Simulation summary

When TiRuNb2O8 (C222, #21) is calculated with PBEsol+U (remark: doubtful: it includes the strain energy of another functional's geometry), the mixing enthalpy with respect to I-4m2 TiNbO4 and I-4m2 RuNbO4 is -27.33 meV/atom.